Simulation summary

## C<sub>5</sub>OsSe<sub>5</sub> in C2/c, using the C<sub>5</sub>FeSe<sub>5</sub> cell parameters
HSE06 results
calculated band-gap energy: 1.7 eV

## ordered Zr<sub>0.2</sub>Ti<sub>0.8</sub>Se<sub>2</sub> in P-3m1, P = 2 GPa
r²SCAN+rVV10 results
calculated band-gap energy: 0.0 eV

## In2Ga5P6Sb in R3m
HSE06 results
calculated band-gap energy: 0.8 eV

## Nb<sub>7</sub>Ru in Im-3m, uniaxial strain ε = +3% along [001]
HISS results
calculated band-gap energy: 0.0 eV

## BaV<sub>5</sub>O<sub>8</sub> in P4/m, using the BaNb<sub>5</sub>O<sub>8</sub> cell parameters
HSE06 results
calculated band-gap energy: 0.0 eV

## MnRh<sub>2</sub>Ge<sub>4</sub> in P4/mmm
HSE06 results
calculated band-gap energy: 0.0 eV

## ordered Si<sub>0.5</sub>Ge<sub>0.5</sub>O<sub>2</sub> in I-4
vdW-DF-cx results
calculated band-gap energy: 4.6 eV

## ZrTa<sub>2</sub>Fe<sub>3</sub> in P4/mmm, spin-restricted
HSE06 results
calculated band-gap energy: 0.0 eV

## wolframite-type ScTaO4 in P2/c, +1.2% uniaxial strain along [010]
TM results
calculated band-gap energy: 4.2 eV

## Ga<sub>4</sub>AlInN<sub>6</sub> in Cmmm, uniaxial strain ε = -0.8% along [001]
GW (G0W0 from r²SCAN) results
calculated band-gap energy: 1.4 eV

## Zr6CuGa2 in P-62m
r²SCAN results
calculated band-gap energy: 0.0 eV

## MoCu<sub>3</sub> in Pmmm
PBEsol results
calculated band-gap energy: 0.0 eV